| Crystal | Space group | Case | Method | Remark | Result |
|---|---|---|---|---|---|
| rhombohedral ZnInGaO$_{4}$ (indium gallium zinc oxide) | R3m, No. 160 | Fe atom occupying a Zn lattice site, ordered cell, q = +2, 4 unpaired spins, no phonon-electron scattering, n$_{def}$ = 1e20 cm⁻³, isotropic average | r²SCAN + T-matrix and Boltzmann transport | this method missed its lab check on dopants that give free carriers; leaves out scattering by the defect's spin or reorientation; the real, disordered material conducts heat much less well | lattice thermal conductivity at 300 K (with only the defect's mass change) 24.7 W/(m K) |
| 4H-silicon carbide | P6$_{3}$mc, No. 186 | Er atom occupying a C lattice site, 4H, C(k) site, charge state +2, 1 unpaired electron, off-center Er, free-carrier scattering neglected, defect concentration 1×10²⁰ cm⁻³, directionally averaged | r²SCAN + T-matrix and Boltzmann transport | this method missed its lab check on dopants that give free carriers; the defect's scattering is probably a little low; leaves out scattering by the defect's spin or reorientation | lattice thermal conductivity at 300 K (free paths limited by boundaries to 20 nm) 19.7 W/(m K); lattice thermal conductivity at 300 K (free paths limited by boundaries to 100 nm) 34.2 W/(m K); lattice thermal conductivity at 300 K (free paths limited by boundaries to 1000 nm) 47.0 W/(m K) |
| monoclinic zirconia | - | vacancy on O's site, three-coordinate oxygen site, charge state +2, defect density 1 × 10^20 cm^-3, without electron-phonon scattering, orientationally averaged | r²SCAN + T-matrix and Boltzmann transport | this method missed its lab check on dopants that give free carriers; the defect's scattering is probably a little low; the host's anharmonic force constants fit less well than usual; a lower structure may have been missed; this charge state may not be the stable one | lattice thermal conductivity at 300 K (free paths limited by boundaries to 20 nm) 4.52 W/(m K); lattice thermal conductivity at 300 K (free paths limited by boundaries to 100 nm) 6.42 W/(m K); lattice thermal conductivity at 300 K (free paths limited by boundaries to 1000 nm) 8.34 W/(m K) |
| AlN (aluminum nitride) | - | C atom occupying a N lattice site, neutral charge state, 1 unpaired electron, defect concentration 1 × 10²⁰ cm⁻³ | PBEsol (partly with r²SCAN force constants) + T-matrix and Boltzmann transport | the same calculation in r2SCAN missed its lab check; leaves out scattering by the defect's spin or reorientation; from a small supercell, whose images affect the defect strongly; rough, as a distortion around the defect is nearly unstable; the force constants are rough; sensitive to a small gap between the defect's levels | lattice thermal conductivity at 300 K (perpendicular to c) 97.1 W/(m K); lattice thermal conductivity at 300 K (along c) 101 W/(m K) |
| MgO (magnesium oxide) | - | As atom occupying a Mg lattice site, defect charge +1, carrier-phonon scattering not included | HSE06 (partly with r²SCAN force constants) + T-matrix and Boltzmann transport | the same calculation in r2SCAN missed its lab check on dopants that give free carriers; the defect's scattering is probably a little low | lattice thermal conductivity at 300 K (1e17 defects/cm³) 54.8 W/(m K); lattice thermal conductivity at 300 K (1e18 defects/cm³) 54.7 W/(m K); lattice thermal conductivity at 300 K (1e19 defects/cm³) 53.4 W/(m K); lattice thermal conductivity at 300 K (1e20 defects/cm³) 44.4 W/(m K); lattice thermal conductivity at 300 K (1e21 defects/cm³) 22.7 W/(m K) |
| monoclinic gallium oxide | - | Fe atom occupying a Ga lattice site, Ga(oct) site, charge state 0, spin S = 5/2, [defect] = 1 × 10²⁰ cm⁻³, directional average | r²SCAN + T-matrix and Boltzmann transport | this method missed its lab check; leaves out scattering by the defect's spin or reorientation; the change in the bonds probably reaches beyond the atoms calculated | lattice thermal conductivity at 300 K (with only the defect's mass change) 18.7 W/(m K); lattice thermal conductivity at 300 K (with only the defect's force-constant change) 18.6 W/(m K) |
| AlSb (aluminum antimonide) | - | N atom occupying a Sb lattice site, electrically neutral | HSE06 (partly with r²SCAN force constants) + T-matrix and Boltzmann transport | the same calculation in r2SCAN missed its lab check | lattice thermal conductivity at 300 K (1e17 defects/cm³) 68.3 W/(m K); lattice thermal conductivity at 300 K (1e18 defects/cm³) 65.5 W/(m K); lattice thermal conductivity at 300 K (1e19 defects/cm³) 51.3 W/(m K); lattice thermal conductivity at 300 K (1e20 defects/cm³) 27.1 W/(m K); lattice thermal conductivity at 300 K (1e21 defects/cm³) 10.4 W/(m K) |
| Si (silicon) | - | interstitial Na, charge state +1, free-carrier scattering neglected, defect concentration 1 × 10²⁰ cm⁻³ | r²SCAN + T-matrix and Boltzmann transport | this method missed its lab check on dopants that give free carriers | lattice thermal conductivity at 300 K (free paths limited by boundaries to 20 nm) 13.6 W/(m K); lattice thermal conductivity at 300 K (free paths limited by boundaries to 100 nm) 28.6 W/(m K); lattice thermal conductivity at 300 K (free paths limited by boundaries to 1000 nm) 55.6 W/(m K) |
| cubic diamond (carbon) | - | substitutional Cu impurity, neutral defect with 3 unpaired electrons | r²SCAN + T-matrix and Boltzmann transport | this method missed its lab check; leaves out scattering by the defect's spin or reorientation; rough, as it's largely extrapolated to long waves | lattice thermal conductivity at 300 K (1e21 defects/cm³) 170 W/(m K) |
| diamond-cubic Ge | Fd-3m | As on Ge's site, charge +1, no free-carrier scattering, 1e20 defects/cm³ | HSE06 (partly with r²SCAN force constants) + T-matrix and Boltzmann transport | the same calculation in r2SCAN missed its lab check on dopants that give free carriers | lattice thermal conductivity at 300 K (with only the defect's mass change) 66.5 W/(m K); lattice thermal conductivity at 300 K (with only the defect's force-constant change) 63.9 W/(m K) |
| monoclinic HfO2 | P21/c | Fe on Hf's site, charge -1, 5 unpaired electrons, no free-carrier scattering, 1e20 defects/cm³, axes a < b < c | r²SCAN + T-matrix and Boltzmann transport | this method missed its lab check on dopants that give free carriers; the defect's scattering is probably a little low; leaves out scattering by the defect's spin or reorientation; the host's anharmonic force constants fit less well than usual | lattice thermal conductivity at 300 K (along a) 11.7 W/(m K); lattice thermal conductivity at 300 K (along b) 12.9 W/(m K); lattice thermal conductivity at 300 K (perpendicular to a and b) 10.1 W/(m K) |
| ZnO (zinc oxide) | - | P atom occupying an O lattice site, neutral defect, S = 1/2, directionally averaged | PBEsol (partly with r²SCAN force constants) + T-matrix and Boltzmann transport | the same calculation in r2SCAN missed its lab check; leaves out scattering by the defect's spin or reorientation; the change in the bonds probably reaches beyond the atoms calculated; sensitive to a small gap between the defect's levels | lattice thermal conductivity at 300 K (1e17 defects/cm³) 46.3 W/(m K); lattice thermal conductivity at 300 K (1e18 defects/cm³) 45.9 W/(m K); lattice thermal conductivity at 300 K (1e19 defects/cm³) 42.1 W/(m K); lattice thermal conductivity at 300 K (1e20 defects/cm³) 28.1 W/(m K); lattice thermal conductivity at 300 K (1e21 defects/cm³) 10.9 W/(m K) |
| wurtzite GaN | P63mc | Sr on Ga's site, charge -1, no free-carrier scattering, 1e20 defects/cm³ | r²SCAN + T-matrix and Boltzmann transport | this method missed its lab check on dopants that give free carriers; the defect's scattering is probably a little low | lattice thermal conductivity at 300 K (perpendicular to c) 99.7 W/(m K); lattice thermal conductivity at 300 K (along c) 97.4 W/(m K) |
| GaAs (gallium arsenide) | - | Ta atom occupying a Ga lattice site, charge q = 0, 2S = 2, n$_{def}$ = 1×10²⁰ cm⁻³ | r²SCAN + T-matrix and Boltzmann transport | this method missed its lab check; leaves out scattering by the defect's spin or reorientation | lattice thermal conductivity at 300 K (with only the defect's mass change) 27.0 W/(m K); lattice thermal conductivity at 300 K (with only the defect's force-constant change) 33.2 W/(m K) |
| zinc-blende GeSi | F-43m | Y on Si's site, ordered model, charge +1, Y relaxed off the site, no free-carrier scattering, 1e20 defects/cm³ | HSE06 (partly with r²SCAN force constants) + T-matrix and Boltzmann transport | the same calculation in r2SCAN missed its lab check on dopants that give free carriers; rough, as its electronic state depends on the k-points; the real, disordered material conducts heat much less well | lattice thermal conductivity at 300 K (free paths limited by boundaries to 20 nm) 6.47 W/(m K); lattice thermal conductivity at 300 K (free paths limited by boundaries to 100 nm) 11.1 W/(m K); lattice thermal conductivity at 300 K (free paths limited by boundaries to 1000 nm) 16.3 W/(m K) |
| InP (indium phosphide) | - | vacancy on P's site, defect charge +1, carrier-phonon scattering not included | r²SCAN + T-matrix and Boltzmann transport | this method missed its lab check on dopants that give free carriers; the defect's scattering is probably a little low; a lower structure may have been missed; this charge state may not be the stable one | lattice thermal conductivity at 300 K (1e17 defects/cm³) 62.9 W/(m K); lattice thermal conductivity at 300 K (1e18 defects/cm³) 54.5 W/(m K); lattice thermal conductivity at 300 K (1e19 defects/cm³) 33.1 W/(m K); lattice thermal conductivity at 300 K (1e20 defects/cm³) 14.0 W/(m K) |
| cubic boron arsenide | F$\bar{4}$3m, No. 216 | interstitial Cr, neutral point defects, number density 1·10²⁰ cm⁻³ | PBEsol (partly with r²SCAN force constants) + T-matrix and Boltzmann transport | the same calculation in r2SCAN missed its lab check; from a small supercell, whose images affect the defect strongly | lattice thermal conductivity at 300 K (free paths limited by boundaries to 20 nm) 14.8 W/(m K); lattice thermal conductivity at 300 K (free paths limited by boundaries to 100 nm) 32.1 W/(m K); lattice thermal conductivity at 300 K (free paths limited by boundaries to 1000 nm) 58.3 W/(m K) |
| GaP (gallium phosphide) | - | interstitial Si, defect charge +2, carrier-phonon scattering not included | r²SCAN + T-matrix and Boltzmann transport | this method missed its lab check on dopants that give free carriers; the defect's scattering is probably a little low | lattice thermal conductivity at 300 K (1e17 defects/cm³) 104 W/(m K); lattice thermal conductivity at 300 K (1e18 defects/cm³) 102 W/(m K); lattice thermal conductivity at 300 K (1e19 defects/cm³) 90.6 W/(m K); lattice thermal conductivity at 300 K (1e20 defects/cm³) 54.8 W/(m K); lattice thermal conductivity at 300 K (1e21 defects/cm³) 25.1 W/(m K) |
| zinc-blende AlP | F-43m | Ti on Al's site, charge +1, no free-carrier scattering, 1e20 defects/cm³ | HSE06 (partly with r²SCAN force constants) + T-matrix and Boltzmann transport | the same calculation in r2SCAN missed its lab check on dopants that give free carriers | lattice thermal conductivity at 300 K (with only the defect's mass change) 84.3 W/(m K) |
| cassiterite (tin dioxide) | - | Ge atom occupying a Sn lattice site, neutral point defects, number density 1·10²⁰ cm⁻³ | HSE06 (partly with r²SCAN force constants) + T-matrix and Boltzmann transport | the same calculation in r2SCAN missed its lab check | lattice thermal conductivity at 300 K (perpendicular to c) 37.5 W/(m K); lattice thermal conductivity at 300 K (along c) 55.2 W/(m K) |
| AlAs (aluminum arsenide) | - | interstitial Si, charge state +2, free-carrier scattering neglected, defect concentration 1 × 10²⁰ cm⁻³ | HSE06 (partly with r²SCAN force constants) + T-matrix and Boltzmann transport | the same calculation in r2SCAN missed its lab check on dopants that give free carriers; the defect's scattering is probably a little low | lattice thermal conductivity at 300 K (free paths limited by boundaries to 20 nm) 6.20 W/(m K); lattice thermal conductivity at 300 K (free paths limited by boundaries to 100 nm) 11.6 W/(m K); lattice thermal conductivity at 300 K (free paths limited by boundaries to 1000 nm) 18.5 W/(m K) |
| InAs (indium arsenide) | - | Se atom occupying an As lattice site, charge state +1, free-carrier scattering neglected, defect concentration 1 × 10²⁰ cm⁻³ | HSE06 (partly with r²SCAN force constants) + T-matrix and Boltzmann transport | the same calculation in r2SCAN missed its lab check on dopants that give free carriers; the defect's scattering is probably a little low | lattice thermal conductivity at 300 K (with only the defect's force-constant change) 23.6 W/(m K) |
| β-Si3N4 | P63/m | P on N's site, 6h N site, charge +1, 1 unpaired electron, no free-carrier scattering, averaged over directions | r²SCAN + T-matrix and Boltzmann transport | this method missed its lab check on dopants that give free carriers; the defect's scattering is probably a little low; leaves out scattering by the defect's spin or reorientation; this method makes the pure crystal's conductivity far too high | lattice thermal conductivity at 300 K (1e17 defects/cm³) 204 W/(m K); lattice thermal conductivity at 300 K (1e18 defects/cm³) 198 W/(m K); lattice thermal conductivity at 300 K (1e19 defects/cm³) 160 W/(m K); lattice thermal conductivity at 300 K (1e20 defects/cm³) 77.7 W/(m K) |
| zinc-blende boron phosphide | F$\bar{4}$3m, No. 216 | Ta atom occupying a B lattice site, neutral defect with 2 unpaired electrons | r²SCAN + T-matrix and Boltzmann transport | this method missed its lab check; leaves out scattering by the defect's spin or reorientation; rough, as it's largely extrapolated to long waves | lattice thermal conductivity at 300 K (1e21 defects/cm³) 25.1 W/(m K) |
| wurtzite BeO | P63mc | F on O's site, charge +1, no free-carrier scattering, 1e20 defects/cm³, averaged over directions | r²SCAN + T-matrix and Boltzmann transport | this method missed its lab check on dopants that give free carriers; the defect's scattering is probably a little low | lattice thermal conductivity at 300 K (free paths limited by boundaries to 20 nm) 47.9 W/(m K); lattice thermal conductivity at 300 K (free paths limited by boundaries to 100 nm) 113 W/(m K); lattice thermal conductivity at 300 K (free paths limited by boundaries to 1000 nm) 191 W/(m K) |